First-principles data

BaIr4Si4 (space group I4/m), (001) surface, 6.1 Å film
functional: r2SCAN
workfunction: 4.38 eV

ZrSnCl₆ (space group R3̄, rhombohedral), neutral vacancy on the Zr sublattice, 32 atoms/cell
functional: r2SCAN
calculated maximum gap around the Fermi energy: 1.234 eV
calculated gap between the highest occupied and lowest unoccupied levels: 0.000 eV

Al₃Pt₄Ca₂Si (space group P4̄m2, tetragonal), neutral vacancy on the Ca sublattice, vs. pure elements, 30 atoms/cell
functional: HSE06
remark: doubtful: it includes the strain energy of another functional's geometry
defect formation energy: 3.29 eV

ordered Ga₀.₅Al₀.₅P₀.₇₅As₀.₂₅ (space group Cmm2, orthorhombic), neutral antisite Al on the As sublattice, 32 atoms/cell
functional: DSH
net magnetic moment of the simulation cell (spin only): 2 μB
maximum local spin moment: 0.296 μB

Al₉Pd₂Ba (space group P6/mmm, hexagonal), neutral antisite Al on the Pd sublattice, vs. pure elements, 24 atoms/cell
functional: PBEsol
defect formation energy: 3.33 eV

Th₄PNAs₂O₂ (space group Pm, monoclinic)
functional: HSE06
remark: doubtful
hole effective mass (harmonic mean over directions): 0.751 m_0

(112̄0)-oriented Sc₂GeN surface (space group P6₃/mmc, hexagonal), 8.0 Å thick film
functional: HSE06
workfunction: 2.96 eV

ZnAgAu₆Sr₂ (space group C2/m, monoclinic), neutral vacancy on the Sr sublattice, vs. pure elements, 30 atoms/cell
functional: PBEsol
defect formation energy: 3.48 eV